Compound & Space group & Method & Remark & Formation energy [eV/atom] \\
\hline
Co2Ni & Pnma & vdW-DF2 & doubtful: it includes the strain energy of another functional's geometry & 0.1 \\
RbNa2P & Pmmn & PET-OMat-S (machine-learned potential) & - & -0.3 \\